Calculated properties

We ran r2SCAN on HSE06 geometries on an In–B defect pair (In_Si–B_Si) in Si (charge -1, spin 1/2, about C3v symmetry, nucleus: Si with 3 Si at 2.32 to 2.35 Å and 1 In at 2.56 Å, 4.19 Å from the atom with the most spin, mean of 3 alike) and found that its atomic spin population (Voronoi partitioning) is 0.021 electrons.